Simulation summary

Calculations on the (010) facet of Fe3Pd [Cmmm] (6.3 Å thick) with MEAM (force field) yield a surface energy σ of 1.72 J/m^2.
Calculations on a substitutional Pb impurity at the Cu site in CuHFCl [R3m] ((0001) biaxial strain ε∥ = -1% (ordered-cell indexing), 1 of 8 sublattice sites) with r2SCAN+rVV10 (remark: doubtful) yield a total magnetization of the cell of 1 μ_B.
Calculations on a neutral vacant Co site (next to 8 Co and 4 Ta) in TaWCo6 [P4/mmm] (32-atom supercell at -3.6% (001) epitaxial strain) with DFT (PBEsol) yield a mean outward relaxation of the nearest neighbours around the defect of -0.025 Å and a maximum displacement of a host atom from its unrelaxed position of 0.102 Å.
In experiments on VPd3 (I4/mmm), a = 3.847, c = 7.753 Å (D022). Calculations on TiAl3-type VPd3 with DFT (PBEsol) yield a cell parameter a of 3.814 Å and a lattice parameter c of 7.703 Å.
Calculations on a neutral vacant In site in Ag9In2Sn [P2/m] (24-atom cell, μi = μi(pure element)) with PET-OMAD-S (machine-learned potential) yield an E_f of 1.21 eV.
Calculations on an atomically thin sheet of Pb2Sn2S3Se3 [C2/m] (thickness 1 layer) with DFT-LDA yield a WF of 5.60 eV.
With PBE+rVV10L, we obtain for a neutral vacant W site (site 1 of 4) in W4S3Se5 [P3m1] (36 atoms per supercell) (remark: doubtful) a total magnetization of the cell of 0.370 μ_B and a max. atomic spin moment ms of 0.044 μ_B.
Calculations on a neutral vacant O site (4-fold site) in SrIrO3 [Cmcm] (30 atoms per supercell) with DFT (PBE) yield a maximum displacement of a host atom from its unrelaxed position of 0.057 Å.
With DFT (PBE), we obtain for the (11-20) facet of AgAl6 [R-3] (7.5 Å thick) a density of electronic states g(E) within roughly 0.2 eV on either side of the Fermi level of 0.357 states/eV per atom.
Calculations on the (010) facet of Nb2Se3 [P2_1/m] (3.4 Å thick) with DFT (PBEsol) (remark: doubtful: it includes the strain energy of another functional's geometry) yield a surface energy σ of 0.83 J/m^2.
With SevenNet-0 (machine-learned potential), we obtain for YGaAl2O6 [R32] an atomic volume of 10.6 Å³ per atom.
With DFT (PBE), we obtain for the (11-20) surface of Ga2NAs [P3m1] (5.4 Å film) a calculated VBM–CBM gap of 0.50 eV.
Calculations on the (10-10) facet of SnGe [P6_3/mmc] (10.0 Å thick) with DFT (PBEsol) (remark: doubtful) yield a density of electronic states g(E) within roughly 0.2 eV on either side of the Fermi level of 0.428 states/eV per atom.
Calculations on Pb4SSeTe2 [R3m] with DFT (PBE) yield a bulk elastic modulus of 44 GPa.
With r2SCAN meta-GGA, we obtain for the (001) facet of FeB-type titanium monoboride (6.8 Å thick) (remark: doubtful: it includes the strain energy of another functional's geometry) a surface energy σ of 3.29 J/m^2.
With PBE+D4, we obtain for AlGaTeSe [Pm] (remark: doubtful: it includes the strain energy of another functional's geometry) a mixing enthalpy with respect to R3m Al2TeSe and R3m Ga2TeSe of -14.11 meV atom⁻¹.